Simulation summary

Task: estimate the RPBE on rescaled r2SCAN geometries result for an excess carbon atom in a-Ta36Si14N50 (ensemble average over cells, no zero-point contribution) (remark: not checked against measurements; a cell of the glass isn't fully settled; a most stable site has a host atom moved to another place, and a lower one may have been missed; a learned potential made the glass).
Answer: dissolution energy at the most stable site, per atom, with diamond as reference -0.09 eV

Task: estimate the rev-vdW-DF2 result for a NbF5 adsorbate on Si-terminated NbSi2(10-12) bearing 9.8 H atoms nm⁻² (surface cell area 1.53 nm²) (remark: this method missed its lab check on clean surfaces; it may split as it lands).
Answer: energy of adsorption (negative = exothermic) -0.54 eV

Task: estimate the r2SCAN-D4//ωB97X-D3(BJ) result for the gas-phase silylation Pt(acac)2 + SiH2Cl2 → Pt(SiHCl2)(acac) + Hacac (Hacac: acetylacetone (enol), acac: acetylacetonate) (remark: not checked against measurements).
Answer: relative enthalpy ΔH of the singlet TS in step 1 of 2 at 298 K (separated reactants as zero) 89.4 kJ/mol

Q: What does r2SCAN on HSE06 geometries give for the F-Li pair (F_i–Li_Ga) in gallium mononitride (GaN) (charge -2, spin 1/2, about Cs symmetry, nucleus: F with 1 Li at 1.76 Å, part of the defect, 2.18 Å from the atom with the most spin)?
A: The Voronoi spin population of the atom is 0.088 electrons.

Task: estimate the r2SCAN+rVV10 result for a slab model of the orthorhombic Pca21 HfO2 (010) surface (free-standing, 6 cation layers) (polar axis c, 2×1 cell, bare, doped with 1 La for Hf and 1 interstitial H per 53 Å² cell, dopants in the second cation layer at the face with the higher vacuum level before doping) (remark: not checked against measurements).
Answer: energy to dissolve hexagonal La2O3 along with H2O in the host and precipitate monoclinic HfO2 -0.978 eV per La and change in vacuum level difference upon doping (initially higher-E_vac face minus initially lower-E_vac face) -0.02 eV

Task: estimate the DD-PBE0 on HSE06 geometries result for an Ir-on-Zr substitution in baddeleyite (zirconium oxide) (charge -2, spin 1/2, about C1 symmetry, nucleus: Zr with 7 O at 2.05 to 2.22 Å, 3.58 Å from the atom with the most spin) (remark: hardly checked against measurements for such a metal; this charge is never the stable one; the isotropic part is numerically unsure by about 3 MHz; the isotropic part lacks core polarization).
Answer: isotropic hyperfine parameter a for zirconium-91 -5.09 MHz

Q: What does r2SCAN+rVV10//rev-vdW-DF2 give for the reaction Ru(chd)(CO)3* → Ru(CO)3* + chd* on Al-terminated RuAl(100) precovered with 22.3 Ru per nm² (1.61 nm² cell, chd: 1,3-cyclohexadiene) (remark: the same calculation in rev-vdW-DF2 missed its lab check on clean surfaces' barriers; the surface itself rearranges; may include the slab's own magnetism; the layer rearranges into a higher form than its reference, and a lower one may exist; an adsorbate's ring lies on the surface, and has nearly left its metal; it may split as it lands; the barrier may be too high, as the path starts above the reactants' lowest state; the program warned about an electronic state; the search may have missed a lower arrangement of the layer)?
A: The activation energy from the adsorbed reactant is 0.35 eV.

Q: What does transition-state theory on PBEsol give for the Bi monomer at an A step (square microfacet) on Pt(111) (remark: the same calculation in r2SCAN+rVV10 missed its lab check on barriers)?
A: The terrace hopping rate per path at 25 °C is 2.9e+08 s⁻¹, the terrace hopping rate per path at 100 °C is 1.6e+09 s⁻¹, the terrace hopping rate per path at 250 °C is 1.2e+10 s⁻¹ and the terrace hopping rate per path at 400 °C is 3.5e+10 s⁻¹.